Relaxed structures from a DFT study of interstitial H at the threading screw (c-type) dislocation in AlN (P63mc)

They can include metastable forms and reference structures, such as a clean host or a free molecule. Learned potentials proposed many of the starting structures, and made any amorphous part.

The defect in the dipole's cell (Al336HN336, charge -1), relaxed in r2SCAN:
673
Lattice="17.0646 -18.8737 2.4891 20.2065 18.8737 -2.4891 0 0 9.9566" pbc="T T T"
N 26.647 11.673 -1.413
N 15.837 14.354 -1.356
N 17.377 11.681 -1.344
N 20.46 11.695 -1.213
N 23.555 11.691 -1.235
N 18.913 14.41 -1.13
N 22.012 14.403 -1.065
Al 14.231 9.9 -1.025
Al 26.673 9.868 -0.863
Al 15.797 7.229 -0.817
Al 17.348 9.894 -0.769
Al 15.792 12.565 -0.849
N 20.46 17.112 -0.832
Al 25.113 7.182 -0.722
Al 20.45 9.892 -0.652
Al 23.56 9.886 -0.683
Al 25.121 12.572 -0.675
Al 18.894 7.196 -0.635
Al 22.002 7.192 -0.602
Al 18.897 12.594 -0.64
Al 22.008 12.585 -0.582
Al 17.333 15.291 -0.565
Al 17.339 4.508 -0.539
Al 23.556 4.495 -0.476
Al 20.441 4.501 -0.439
Al 20.453 15.282 -0.417
Al 18.888 1.811 -0.205
Al 21.988 1.805 -0.182
N 31.406 1.917 -0.183
N 4.926 4.51 -0.117
Al 17.306 -0.88 0.116
Al 1.823 0.884 0.063
Al 4.91 0.881 0.077
Al 32.916 0.885 0.142
Al 36.004 0.882 0.084
H 30.66 1.269 0.147
N 7.986 4.618 0.094
Al 14.113 -0.924 0.212
Al 23.515 -0.885 0.165
Al 7.946 0.926 0.247
N 9.336 2.079 0.174
N 32.856 4.524 0.165
Al 26.565 -0.927 0.362
N 9.599 7.211 0.405
Al 15.766 -3.582 0.507
Al 6.462 3.597 0.474
N 11.155 9.894 0.549
N 11.068 -4.51 0.605
Al 25.08 -3.591 0.566
N 11.159 4.51 0.592
N 29.791 -4.498 0.661
Al 29.695 -1.207 0.659
Al 11.061 1.497 0.676
N 29.695 4.46 0.686
Al 12.665 -3.535 0.832
Al 7.983 6.353 0.808
N 12.709 7.208 0.765
Al 26.611 -6.324 0.908
Al 31.356 3.577 0.87
Al 9.451 3.775 0.883
N 28.186 7.179 0.898
N 14.259 9.901 0.877
Al 28.114 -3.704 0.977
N 31.486 -1.884 1.027
N 12.867 1.965 1.046
N 26.635 9.87 1.037
N 15.811 12.601 1.045
N 7.981 -4.495 1.056
N 14.275 4.557 1.107
N 15.813 7.214 1.083
N 17.361 9.902 1.13
Al 11.132 -6.296 1.183
N 9.564 -1.746 1.222
N 26.575 4.516 1.169
Al 11.118 6.31 1.171
N 25.067 7.197 1.173
N 20.448 9.899 1.249
N 23.538 9.898 1.217
N 25.095 12.592 1.227
Al 9.573 -9.006 1.324
Al 29.744 -6.281 1.263
N 4.906 -4.481 1.341
Al 29.779 6.254 1.281
N 18.894 7.186 1.264
N 21.984 7.189 1.3
Al 12.673 9.006 1.32
N 18.907 12.613 1.259
N 22 12.604 1.318
N 17.358 15.326 1.327
N 17.335 4.476 1.36
N 23.516 4.484 1.425
Al 9.567 -3.627 1.512
N 6.436 -1.78 1.522
N 20.425 4.478 1.462
Al 28.224 8.968 1.477
Al 14.225 11.697 1.462
N 20.457 15.307 1.481
Al 8.018 -6.311 1.555
Al 31.305 -3.611 1.574
N 34.412 -1.73 1.561
N 15.755 1.749 1.597
N 24.959 1.778 1.638
N 27.884 1.832 1.6
Al 12.699 3.684 1.566
Al 14.233 6.349 1.583
Al 15.785 9.013 1.621
N 3.358 -1.772 1.652
N 18.857 1.77 1.696
N 21.939 1.773 1.72
Al 28.132 3.664 1.694
Al 26.642 6.311 1.671
Al 25.099 8.986 1.733
Al 26.654 11.644 1.67
Al 17.338 11.697 1.732
Al 15.768 14.399 1.688
Al 17.328 6.301 1.825
Al 18.889 8.994 1.803
Al 21.995 8.993 1.844
Al 23.553 11.685 1.843
Al 6.472 -3.615 1.912
Al 15.764 3.609 1.93
Al 20.436 6.297 1.932
Al 23.542 6.299 1.891
Al 20.443 11.693 1.863
Al 18.88 14.395 1.945
N 17.293 -0.931 2.011
N 20.412 -0.924 2.014
N 1.814 0.926 1.963
N 4.912 0.928 1.982
N 35.97 0.94 1.978
Al 25.079 3.608 2.017
Al 22.001 14.381 2.012
Al 3.361 -3.602 2.063
N 14.088 -0.978 2.132
N 23.516 -0.929 2.072
N 7.95 0.936 2.11
N 32.774 1.005 2.059
Al 18.871 3.603 2.098
Al 21.976 3.603 2.125
Al 7.889 -0.891 2.219
N 26.586 -0.935 2.233
Al 32.777 -0.909 2.165
Al 10.678 -0.729 2.2
Al 29.201 0.628 2.189
Al 14.125 0.947 2.202
Al 20.441 17.073 2.241
N 18.886 -14.37 2.311
N 18.866 -3.611 2.28
N 21.979 -3.613 2.308
Al 4.899 -0.913 2.324
Al 35.957 -0.902 2.326
N 15.77 -14.362 2.389
N 15.748 -3.62 2.402
Al 1.804 -0.909 2.35
Al 17.301 0.91 2.357
Al 20.403 0.91 2.404
Al 23.471 0.911 2.421
Al 26.408 0.895 2.375
N 10.97 0.988 2.431
N 6.48 3.62 2.38
N 17.327 -11.682 2.502
N 20.435 -11.675 2.479
N 18.878 -8.986 2.522
N 17.318 -6.299 2.501
N 20.428 -6.294 2.454
N 25.09 -3.621 2.47
N 23.528 -11.643 2.605
N 15.771 -9 2.631
N 21.983 -8.975 2.561
N 23.542 -6.3 2.558
N 14.212 -11.671 2.677
N 25.1 -8.993 2.744
N 14.208 -6.343 2.696
N 12.637 -3.686 2.737
Al 15.736 -1.77 2.743
Al 18.861 -1.782 2.689
Al 21.969 -1.784 2.72
N 29.699 -1.084 2.69
Al 3.363 1.782 2.656
Al 34.402 1.779 2.719
N 9.556 3.695 2.742
N 8.028 6.327 2.708
Al 17.335 -15.291 2.844
Al 20.433 -15.294 2.839
N 26.645 -6.326 2.807
Al 6.441 1.785 2.767
N 31.305 3.699 2.755
N 12.642 -8.999 2.885
Al 20.426 -4.477 2.936
N 28.177 -3.698 2.851
Al 25.068 -1.786 2.864
Al 14.238 -15.287 2.992
Al 18.885 -12.594 3.021
N 11.076 -11.692 2.99
Al 17.326 -4.48 2.981
Al 23.528 -4.481 3.033
Al 9.495 1.849 3.042
Al 4.915 4.487 2.958
Al 15.785 -12.592 3.115
Al 21.977 -12.585 3.075
Al 17.339 -9.897 3.141
Al 20.431 -9.885 3.11
Al 18.882 -7.183 3.08
Al 21.976 -7.174 3.113
N 11.085 -6.31 3.084
N 11.159 6.281 3.072
Al 23.517 -9.867 3.23
N 9.535 -8.999 3.222
Al 15.792 -7.206 3.198
N 29.779 -6.285 3.165
Al 14.242 -4.543 3.185
Al 28.171 -1.866 3.218
Al 7.981 4.525 3.226
Al 32.906 4.532 3.223
N 29.743 6.303 3.181
N 12.71 8.977 3.221
Al 14.235 -9.892 3.32
Al 25.071 -7.194 3.295
Al 26.6 -4.52 3.314
Al 12.727 -1.964 3.326
Al 31.338 1.945 3.281
Al 12.684 -12.582 3.359
N 9.427 -3.732 3.382
N 28.193 8.983 3.378
N 14.268 11.677 3.361
Al 26.635 -9.871 3.481
Al 12.679 -7.211 3.48
N 7.959 -6.337 3.455
N 31.313 -3.54 3.471
N 12.669 3.523 3.464
N 28.071 3.799 3.542
N 14.248 6.275 3.477
Al 9.568 7.199 3.477
N 15.809 8.98 3.52
Al 11.123 -9.91 3.622
Al 28.188 -7.18 3.591
N 26.595 6.345 3.572
N 25.076 8.999 3.634
Al 11.125 9.897 3.63
N 17.374 11.678 3.629
N 26.638 11.665 3.571
N 15.855 14.369 3.572
Al 11.102 -4.522 3.67
Al 11.075 4.502 3.69
N 17.345 6.271 3.724
N 18.906 8.977 3.702
N 21.994 8.987 3.746
N 23.55 11.7 3.743
Al 9.568 -7.22 3.841
Al 29.72 -4.492 3.753
N 6.434 -3.581 3.822
N 10.966 -1.379 3.801
N 29.6 1.392 3.763
N 15.781 3.564 3.821
Al 29.758 4.517 3.769
N 20.439 6.276 3.832
N 23.527 6.284 3.793
N 20.459 11.693 3.764
N 18.919 14.4 3.847
N 25.066 3.586 3.928
Al 12.663 7.198 3.855
N 22.015 14.404 3.913
N 3.346 -3.574 3.963
N 18.877 3.575 3.997
N 21.972 3.576 4.025
Al 28.219 7.191 3.967
Al 14.227 9.893 3.956
N 7.91 -0.872 4.067
N 32.792 -0.824 4.07
N 14.118 0.865 4.117
Al 26.664 9.869 4.119
Al 15.796 12.577 4.112
N 20.478 17.107 4.143
Al 7.969 -4.602 4.172
Al 9.29 -2.062 4.204
Al 31.073 -1.73 4.155
N 1.802 -0.878 4.249
N 4.889 -0.879 4.224
N 35.96 -0.868 4.219
N 26.502 0.861 4.212
Al 27.925 2.05 4.227
Al 14.194 4.492 4.161
Al 15.774 7.197 4.161
Al 17.34 9.887 4.206
N 17.298 0.876 4.25
N 20.41 0.881 4.302
N 23.494 0.882 4.322
Al 12.455 1.769 4.277
Al 26.601 4.606 4.305
Al 18.881 7.192 4.341
Al 25.084 7.222 4.261
Al 20.444 9.891 4.326
Al 23.549 9.898 4.297
Al 18.897 12.586 4.336
Al 25.12 12.578 4.303
Al 4.903 -4.507 4.419
Al 17.308 4.498 4.436
Al 21.988 7.197 4.378
Al 22.006 12.588 4.397
Al 17.345 15.274 4.413
Al 20.425 4.5 4.538
Al 23.532 4.504 4.499
N 15.802 -1.825 4.639
N 18.887 -1.811 4.588
N 21.997 -1.811 4.62
Al 34.342 -1.782 4.597
N 3.398 1.811 4.556
Al 15.7 1.805 4.616
N 34.49 1.845 4.606
Al 20.459 15.279 4.558
N 17.328 -15.255 4.743
N 20.438 -15.261 4.74
Al 3.349 -1.809 4.736
Al 6.436 -1.813 4.658
N 6.531 1.808 4.668
N 20.44 -4.497 4.836
N 25.13 -1.813 4.763
Al 18.851 1.809 4.767
Al 21.959 1.812 4.808
Al 25.051 1.813 4.782
N 14.213 -15.239 4.885
N 18.887 -12.574 4.921
N 17.331 -4.506 4.88
N 23.559 -4.5 4.935
N 9.712 1.855 4.9
N 4.95 4.5 4.861
N 15.773 -12.567 5.014
N 21.993 -12.569 4.977
N 17.336 -9.892 5.041
N 20.44 -9.881 5.011
N 18.886 -7.192 4.98
N 21.995 -7.185 5.014
Al 1.836 0.885 5.039
Al 36.016 0.89 5.047
Al 17.325 -17.087 5.143
N 23.545 -9.874 5.129
N 15.791 -7.226 5.097
N 14.267 -4.617 5.081
N 28.296 -1.852 5.101
Al 17.343 -0.882 5.084
Al 20.438 -0.883 5.091
Al 23.551 -0.882 5.148
Al 4.946 0.879 5.066
N 31.601 2.109 5.099
N 8.065 4.516 5.116
N 32.931 4.633 5.114
N 12.663 -12.533 5.249
N 14.217 -9.875 5.218
N 25.106 -7.203 5.193
N 26.669 -4.526 5.205
N 12.912 -2.079 5.159
Al 14.302 -0.927 5.238
Al 8.139 0.92 5.175
Al 32.978 0.942 5.182
Al 26.722 -0.896 5.304
Al 18.885 -14.393 5.39
N 26.668 -9.886 5.38
N 12.652 -7.21 5.382
Al 18.888 -3.577 5.359
Al 21.992 -3.577 5.387
N 9.613 7.198 5.374
Al 15.785 -14.392 5.47
N 11.095 -9.891 5.522
N 28.232 -7.2 5.491
Al 20.437 -6.274 5.534
Al 15.791 -3.597 5.468
Al 6.486 3.58 5.469
N 11.158 9.887 5.529
Al 17.341 -11.695 5.581
Al 20.433 -11.685 5.558
Al 18.888 -8.984 5.599
Al 21.981 -8.972 5.642
Al 17.343 -6.286 5.576
Al 23.539 -6.275 5.638
N 11.09 -4.51 5.57
N 29.806 -4.511 5.647
Al 25.1 -3.576 5.559
Al 29.879 1.462 5.591
N 11.181 4.504 5.584
Al 23.518 -11.668 5.693
Al 15.801 -9.003 5.711
N 9.54 -7.208 5.742
Al 11.183 -1.503 5.655
N 29.75 4.508 5.66
Al 14.243 -11.676 5.751
Al 25.083 -8.983 5.824
Al 14.269 -6.353 5.789
Al 9.585 3.528 5.804
Al 8.023 6.297 5.779
N 12.706 7.195 5.751
Al 26.638 -6.291 5.883
Al 12.799 -3.776 5.867
Al 28.196 -3.555 5.905
Al 31.46 3.77 5.881
N 28.191 7.197 5.87
N 14.262 9.886 5.854
Al 12.681 -9.001 5.962
N 9.377 -1.967 6.017
N 14.265 4.488 6.044
N 26.647 9.892 6.019
N 15.852 12.542 6.013
Al 11.13 -11.687 6.075
Al 11.131 -6.31 6.148
N 7.969 -4.558 6.076
N 31.376 -1.795 6.123
N 28.063 1.923 6.064
N 15.808 7.191 6.056
N 17.37 9.876 6.105
N 12.681 1.738 6.213
N 26.616 4.537 6.207
Al 11.116 6.289 6.161
N 18.9 7.179 6.242
N 25.081 7.204 6.162
N 20.455 9.892 6.228
N 23.545 9.902 6.198
N 18.922 12.597 6.239
N 25.109 12.603 6.203
Al 9.576 -9.003 6.3
Al 29.741 -6.279 6.259
N 4.906 -4.474 6.319
N 17.339 4.478 6.339
Al 29.782 6.28 6.262
N 21.992 7.185 6.279
Al 12.676 8.995 6.299
N 22.011 12.603 6.297
N 17.394 15.3 6.324
N 20.438 4.474 6.44
N 23.537 4.473 6.401
Al 14.238 11.683 6.431
Al 9.546 -3.687 6.539
Al 31.33 -3.626 6.5
N 34.457 -1.77 6.501
N 15.81 1.777 6.52
Al 12.68 3.621 6.499
Al 14.229 6.305 6.536
Al 28.23 8.982 6.456
N 20.479 15.303 6.458
Al 8.013 -6.348 6.557
N 3.377 -1.768 6.637
N 6.485 -1.75 6.555
Al 28.194 3.613 6.642
Al 15.786 8.995 6.594
Al 26.679 11.677 6.648
N 18.886 1.773 6.668
N 21.99 1.772 6.706
N 25.117 1.755 6.675
Al 26.662 6.327 6.675
Al 25.11 8.997 6.715
Al 17.362 11.661 6.713
Al 15.848 14.296 6.699
Al 17.332 6.299 6.803
Al 18.898 8.983 6.782
Al 22.004 8.99 6.823
Al 20.457 11.685 6.843
Al 23.567 11.689 6.821
Al 6.479 -3.609 6.892
N 1.85 0.925 6.939
N 36.041 0.936 6.949
Al 15.773 3.613 6.907
Al 20.444 6.293 6.91
Al 23.553 6.293 6.868
Al 18.915 14.378 6.927
N 17.358 -17.053 7.038
Al 3.366 -3.6 7.045
N 17.34 -0.929 6.99
N 20.442 -0.923 6.992
N 23.56 -0.929 7.043
Al 30.094 -0.884 6.998
N 4.96 0.929 6.961
N 33.043 0.951 7.04
Al 25.11 3.604 7.004
Al 22.021 14.38 6.99
N 14.296 -0.942 7.104
Al 32.952 -0.884 7.147
N 8.163 0.975 7.095
Al 18.883 3.604 7.073
Al 21.995 3.601 7.109
Al 8.117 -0.949 7.165
N 26.748 -0.948 7.219
Al 11.577 0.71 7.19
N 30.126 0.835 7.231
Al 14.361 0.885 7.215
Al 20.479 17.069 7.223
N 18.899 -14.371 7.29
N 18.883 -3.61 7.26
N 21.994 -3.61 7.286
Al 1.823 -0.908 7.327
Al 4.938 -0.911 7.307
Al 35.989 -0.905 7.294
Al 17.347 0.913 7.332
Al 26.787 0.967 7.3
N 15.789 -14.356 7.369
N 20.437 -6.295 7.433
N 15.772 -3.622 7.374
N 11.27 -1.006 7.419
Al 20.44 0.911 7.38
Al 23.56 0.91 7.39
N 6.503 3.618 7.364
N 17.337 -11.678 7.48
N 20.447 -11.68 7.459
N 18.886 -8.987 7.5
N 21.994 -8.984 7.541
N 17.329 -6.3 7.477
N 23.55 -6.298 7.538
N 25.112 -3.611 7.455
N 23.553 -11.675 7.59
N 15.781 -8.988 7.61
Al 3.395 1.783 7.631
N 14.234 -11.637 7.651
N 25.105 -9.001 7.721
N 14.225 -6.328 7.69
N 12.694 -3.701 7.726
Al 18.891 -1.78 7.671
Al 21.999 -1.779 7.696
Al 6.516 1.768 7.702
Al 34.519 1.794 7.72
N 9.614 3.681 7.71
N 31.359 3.671 7.735
N 8.041 6.338 7.671
Al 17.346 -15.291 7.823
Al 20.448 -15.295 7.817
N 26.654 -6.34 7.775
N 28.207 -3.705 7.796
Al 15.809 -1.786 7.765
Al 25.127 -1.756 7.806
N 12.648 -8.985 7.864
Al 20.438 -4.477 7.914
Al 31.474 1.793 7.875
Al 4.928 4.48 7.94
Al 14.248 -15.273 7.956
Al 18.892 -12.595 7.999
N 11.091 -11.666 7.98
N 11.09 -6.283 8.05
Al 17.34 -4.484 7.956
Al 23.541 -4.474 8.012
Al 12.753 -1.856 8.032
Al 15.793 -12.584 8.09
Al 21.988 -12.594 8.057
Al 17.344 -9.893 8.121
Al 20.437 -9.888 8.089
Al 18.89 -7.184 8.059
Al 21.985 -7.178 8.091
N 11.163 6.304 8.063
Al 23.529 -9.886 8.206
N 9.54 -8.977 8.202
Al 15.803 -7.199 8.186
N 29.784 -6.295 8.158
Al 14.271 -4.526 8.212
Al 8.01 4.54 8.155
Al 32.922 4.508 8.227
N 29.734 6.237 8.165
N 12.713 8.99 8.198
Al 12.718 -12.525 8.349
Al 14.246 -9.871 8.301
Al 25.077 -7.2 8.268
Al 26.62 -4.536 8.261
Al 9.525 1.96 8.298
N 14.271 11.68 8.331
N 31.468 -3.736 8.382
N 9.579 -3.53 8.437
Al 28.139 -1.966 8.375
N 12.821 3.725 8.368
N 14.288 6.331 8.437
N 28.197 8.962 8.357
Al 26.638 -9.883 8.457
Al 12.684 -7.197 8.454
N 8 -6.278 8.452
Al 9.569 7.204 8.46
N 15.82 8.999 8.495
Al 11.126 -9.891 8.605
Al 28.192 -7.185 8.574
N 28.184 3.425 8.572
N 26.643 6.261 8.567
N 25.094 8.976 8.612
Al 11.124 9.896 8.607
Al 11.173 -4.505 8.668
Al 29.775 -4.48 8.715
N 29.893 -1.461 8.671
Al 29.791 4.417 8.739
Al 11.146 4.519 8.651
N 17.358 6.281 8.705
N 18.912 8.979 8.683
N 22.001 8.983 8.724
Al 9.585 -7.199 8.832
N 6.466 -3.566 8.783
N 11.284 1.367 8.784
N 15.812 3.577 8.817
N 20.449 6.276 8.81
N 23.54 6.272 8.767
Al 12.68 7.215 8.821
N 3.368 -3.573 8.943
N 25.078 3.56 8.896
N 32.978 -0.858 9.014
N 18.898 3.575 8.973
N 21.988 3.575 9.007
Al 28.233 7.164 8.957
Al 8.051 -4.494 9.13
N 8.127 -0.867 9.079
N 14.338 0.866 9.061
Al 31.549 -2.034 9.166
Al 9.79 -1.771 9.238
N 1.833 -0.878 9.227
N 4.947 -0.877 9.2
N 36.013 -0.871 9.196
N 26.653 0.83 9.24
N 17.355 0.877 9.231
Al 12.957 2.058 9.191
Al 26.684 4.459 9.243
Al 14.276 4.599 9.16
N 20.434 0.879 9.277
N 23.527 0.867 9.279
Al 4.935 -4.496 9.395
N 3.372 1.813 9.529
Al 6.543 -1.806 9.575
N 18.859 -1.809 9.571
N 21.971 -1.813 9.595
Al 34.447 -1.803 9.617
N 6.451 1.825 9.597
N 34.454 1.83 9.622
N 17.345 -15.254 9.724
N 20.453 -15.26 9.716
Al 3.389 -1.808 9.706
N 15.723 -1.811 9.666
N 25.059 -1.829 9.705
Al 28.235 1.643 9.704
Al 15.807 1.811 9.658
Al 25.103 1.795 9.698
N 20.425 -4.497 9.814
N 14.24 -15.238 9.86
N 18.889 -12.571 9.899
N 17.305 -4.499 9.859
N 23.54 -4.508 9.912
N 12.543 -1.861 9.89
N 15.777 -12.56 9.99
N 21.997 -12.574 9.957
N 17.328 -9.882 10.02
N 20.437 -9.881 9.989
N 18.875 -7.188 9.96
N 21.986 -7.188 9.991
Al 17.366 -17.087 10.122
N 23.54 -9.878 10.103
N 15.765 -7.197 10.082
N 14.187 -4.52 10.103
Al 20.419 -0.884 10.069
N 12.671 -12.549 10.247
N 14.212 -9.873 10.2
N 25.089 -7.221 10.167
N 26.623 -4.589 10.16
N 27.994 -2.022 10.213
Al 18.872 -3.577 10.337
Al 15.799 -14.381 10.443
Al 18.896 -14.39 10.368
N 26.666 -9.884 10.359
N 12.636 -7.204 10.353
Al 21.978 -3.579 10.363
Al 20.436 -11.686 10.536
N 11.089 -9.904 10.504
N 28.223 -7.202 10.475
Al 20.429 -6.274 10.511
Al 17.341 -11.688 10.558
Al 18.884 -8.981 10.578
Al 21.978 -8.974 10.617
Al 17.33 -6.278 10.558
Al 23.529 -6.281 10.613
Al 14.246 -11.676 10.737
Al 23.523 -11.67 10.663
Al 15.789 -8.987 10.69
N 9.542 -7.205 10.729
Al 25.075 -8.992 10.801
Al 14.227 -6.301 10.762
Al 12.674 -8.999 10.941
Al 11.12 -11.711 11.049
N 17.341 -17.056 12.022
